{"formula": "Nb₈O₇Re₂", "sg": "P4/mmm", "xc": "r²SCAN", "shear modulus [GPa]": 137, "Young's modulus [GPa]": 351}
{"formula": "AlCdCuTe₃", "sg": "Cm", "xc": "r2SCAN+rVV10", "shear modulus [GPa]": 21, "Young's modulus [GPa]": 56}